Computed values

Within DLPNO-CCSD(T)/CBS//B3LYP-D4 plus ωB97M-V/SMD solvation, Si–Si bond scission by OH⁻ in water for the silicon model cluster Si(OH)3–SiH2F (3 added explicit waters, c(etchant) = 1 mol/L, along the associative path) (remark: this method missed its lab check) is found to have a ΔGPC relative to isolated reactants (T = 25 °C) of -134.1 kJ mol⁻¹. the aqueous cleavage of the Si-N bond of Si(NH2)2(OH)-NH2 (a cluster model of silicon nitride) by OH⁻ with N(CH3)4⁺ (3 further explicit waters, etchant at 1 mol/L, its parts already together, associative path) was studied in ωB97M-V/C-PCM//B3LYP-D4 (remark: this method missed its lab check), where its ΔGPC relative to isolated reactants (T = 25 °C) equals -54.2 kJ mol⁻¹. Si–Si bond scission by HF2⁻ in water for the silicon model cluster Si(OH)3–SiH2F (3 added explicit waters, c(etchant) = 1 mol/L, along the associative path) was studied in LC-ωPBE-D3(BJ)/SMD//B3LYP-D4 (remark: this method missed its lab check), where its ΔGPC relative to isolated reactants (T = 25 °C) equals -102.6 kJ mol⁻¹. the aqueous-phase hydrolysis of the Si-O linkage by water in the Si(OH)F2-OSiH3 cluster representing SiO2 (in neat water with 6 additional explicit waters, associative route) was studied in ωB97M-V/C-PCM//B3LYP-D4 (remark: this method missed its lab check), where its ΔGPC relative to isolated reactants (T = 25 °C) equals 18.8 kJ mol⁻¹. SiCN etching in water (cluster Si(CH3)2(NH2)-NHSiH3, Si-N bond broken by 2 HF) (reactants plus 3 explicit H2O, preformed etchant complex conc. 1 M, associative mechanism) was studied in ωB97M-V/SMD//B3LYP-D4 (remark: this method missed its lab check), where its ΔGPC relative to isolated reactants (T = 25 °C) equals -81.4 kJ mol⁻¹. Within PBE0-D3(BJ)/SMD//B3LYP-D4, the aqueous cleavage of the Si-Si bond of SiH(SiH3)2-SiH3 (a cluster model of silicon) by F⁻ (2 further explicit waters, etchant at 1 mol/L, associative path) (remark: this method missed its lab check) is found to have a ΔGPC relative to isolated reactants (T = 25 °C) of 0.2 kJ mol⁻¹. Within PBE0-D3(BJ)/SMD//B3LYP-D4, the aqueous-phase HCl attack that cleaves the Sc–O bond of the Sc-silicate model cluster Sc(OH)2(H2O)-OSi(OH)3 (3 extra explicit H2O, [preassociated etchant] = 1 M, via initial coordination of the entering group to the metal) (remark: this method missed its lab check; includes the metal's uptake of water; the metal may hold too few waters; forms with a further bridge, which can be much lower, were left out) is found to have a ΔGPC relative to isolated reactants (T = 25 °C) of -62.5 kJ mol⁻¹. Within ωB97M-V/SMD//B3LYP-D4, the aqueous-phase hydrolysis of the Ga-O linkage by water in the GaF2(H2O)-OGa(OH)2(H2O) cluster representing Ga2O3 (hydrolytic cleavage in neat water with 3 additional explicit waters) (remark: this method missed its lab check; includes the metal's uptake of water; the metal may hold too few waters; forms with a further bridge, which can be much lower, were left out) is found to have a ΔGPC relative to isolated reactants (T = 25 °C) of -17.1 kJ mol⁻¹. the aqueous-phase HF attack that cleaves the Ga–O bond of the Ga-silicate model cluster Ga(OH)2(H2O)-OSi(OH)3 (3 additional explicit waters, etchant concentration 1 mol/L, via initial coordination of the entering group to the metal) was studied in PBE0-D3(BJ)/SMD//B3LYP-D4 (remark: this method missed its lab check; includes the metal's uptake of water; the metal may hold too few waters; forms with a further bridge, which can be much lower, were left out), where its ΔGPC relative to isolated reactants (T = 25 °C) equals -18.4 kJ mol⁻¹. Si-C bond cleavage of the SiF3-C2H5 cluster by the HF2⁻ anion in aqueous solution (pristine or plasma-exposed low-k film model) (3 added explicit waters, c(etchant) = 1 mol/L, along the associative path) was studied in LC-ωPBE-D3(BJ)/SMD//B3LYP-D4 (remark: this method missed its lab check), where its ΔGPC relative to isolated reactants (T = 25 °C) equals -90.5 kJ mol⁻¹. the aqueous cleavage of the Si-Ge bond of Si(GeH3)(OH)2-GeH3 (a cluster model of SiGe) by F⁻ (4 further explicit waters, etchant at 1 mol/L, associative path) was studied in ωB97M-V/C-PCM//B3LYP-D4 (remark: this method missed its lab check), where its ΔGPC relative to isolated reactants (T = 25 °C) equals -79.1 kJ mol⁻¹. acid-mediated hydrolysis of the silicon–chlorine bond by aqueous H3O⁺ on a halogen-etched silicon surface modeled as a Si(SiH3)3–Cl cluster (with 1 more explicit water and 1 M etchant, direct path bypassing any adduct) was studied in PBE0-D3(BJ)/SMD//B3LYP-D4 (remark: this method missed its lab check; a structure keeps a stray imaginary mode; with so few waters the separated reactants lie too high, so the etchant seems too reactive), where its ΔGPC relative to isolated reactants (T = 25 °C) equals 80.4 kJ mol⁻¹. Within r²SCAN-D4/SMD//B3LYP-D4, the cleavage of the Si–O bond by H3PO4 in water for the SiF3-OSi(OH)3 cluster model of SiO2 (with 1 more explicit water and 1 M etchant, adduct-forming associative path) (remark: this method missed its lab check) is found to have a ΔGPC relative to isolated reactants (T = 25 °C) of 22.9 kJ mol⁻¹. Within PBE0-D3(BJ)/SMD//B3LYP-D4, the aqueous cleavage of the Si-O bond of Si(OSiH3)2(OH)-OH (a cluster model of SiO2) by H2PO4⁻ (3 further explicit waters, etchant at 1 mol/L, associative path) (remark: this method missed its lab check) is found to have a ΔGPC relative to isolated reactants (T = 25 °C) of 0.7 kJ mol⁻¹. the Si etch reaction in which OH⁻(aq) accompanied by N(CH3)4⁺(aq) cleaves the Si-Si bond of the model cluster SiH(SiH3)(OH)-SiH3 (reactants plus 3 explicit H2O, preformed etchant complex conc. 1 M, associative mechanism) was studied in ωB97M-V/C-PCM//B3LYP-D4 (remark: this method missed its lab check), where its ΔGPC relative to isolated reactants (T = 25 °C) equals -112.0 kJ mol⁻¹. breaking of the Si–O bond (SiF2-O in ring SiF2O(SiH2O)4, cluster model of SiO2) by H3PO4 in aqueous solution (3 added explicit waters, c(etchant) = 1 mol/L, along the associative path) was studied in ωB97M-V/C-PCM//B3LYP-D4 (remark: this method missed its lab check), where its ΔGPC relative to isolated reactants (T = 25 °C) equals 42.6 kJ mol⁻¹. Within r²SCAN-D4/SMD//B3LYP-D4, the breaking of the silicon–nitrogen bond of Si(CH3)(OH)2-NHSiH3, a cluster mimicking SiCN, by the F⁻ anion with the NH4⁺ cation in water (reactants plus 3 explicit H2O, preformed etchant complex conc. 1 M, associative mechanism) (remark: this method missed its lab check) is found to have a ΔGPC relative to isolated reactants (T = 25 °C) of -16.5 kJ mol⁻¹. Within LC-ωPBE-D3(BJ)/SMD//B3LYP-D4, the aqueous cleavage of the Ge-Si bond of Ge(OH)3-SiH3 (a cluster model of SiGe) by NH2O⁻ (3 further explicit waters, etchant at 1 mol/L, associative path) (remark: this method missed its lab check) is found to have a ΔGPC relative to isolated reactants (T = 25 °C) of -28.1 kJ mol⁻¹. Within PBE0-D3(BJ)/SMD//B3LYP-D4, the aqueous cleavage of the Si-Ge bond of Si(OH)3-GeH3 (a cluster model of SiGe) by water (helped by H3PO4) (3 further explicit waters, etchant at 1 mol/L, associative path) (remark: this method missed its lab check) is found to have a ΔGPC relative to isolated reactants (T = 25 °C) of -60.7 kJ mol⁻¹. Within ωB97M-V/C-PCM//B3LYP-D4, NH4⁺-assisted Si–Ge cleavage by aqueous HF2⁻ in the Si(OH)3-GeH3 model of SiGe (reactants plus 3 explicit H2O, preformed etchant complex conc. 1 M, associative mechanism) (remark: this method missed its lab check) is found to have a ΔGPC relative to isolated reactants (T = 25 °C) of -85.3 kJ mol⁻¹. Within ωB97M-V/SMD//B3LYP-D4, the aqueous cleavage of the Si-Si bond of Si(OH)3-SiH2PH2 (a cluster model of phosphorus-doped silicon) by HF (3 added explicit waters, c(etchant) = 1 mol/L, along the associative path) (remark: this method missed its lab check) is found to have a ΔGPC relative to isolated reactants (T = 25 °C) of -111.6 kJ mol⁻¹. Al–O bond cleavage in AlF2(H2O)-OAl(OH)2(H2O) (a cluster model of Al2O3) by H2O2 in aqueous solution with the reagent's O–O bond left intact (3 additional explicit waters, etchant concentration 1 mol/L, via initial coordination of the entering group to the metal) was studied in PBE0-D3(BJ)/SMD//B3LYP-D4 (remark: this method missed its lab check; includes the metal's uptake of water; the metal may hold too few waters; forms with a further bridge, which can be much lower, were left out), where its ΔGPC relative to isolated reactants (T = 25 °C) equals 3.7 kJ mol⁻¹. Within DLPNO-CCSD(T)/CBS//B3LYP-D4 plus ωB97M-V/SMD solvation, the aqueous cleavage of the Si-N bond of SiF3-NHCH3 (a cluster model of SiCN) by acid hydrolysis with H3O⁺ (3 further explicit waters, etchant at 1 mol/L, associative path) (remark: this method missed its lab check; probably too high, as the hydronium must stay beside the bond) is found to have a ΔGPC relative to isolated reactants (T = 25 °C) of -66.4 kJ mol⁻¹. Within LC-ωPBE-D3(BJ)/SMD//B3LYP-D4, the aqueous-phase hydrolysis of the Si-O linkage by water in the Si(OH)2F-OSi(OH)3 cluster representing SiO2 (in neat water with 2 additional explicit waters, associative route) (remark: this method missed its lab check) is found to have a ΔGPC relative to isolated reactants (T = 25 °C) of 23.4 kJ mol⁻¹.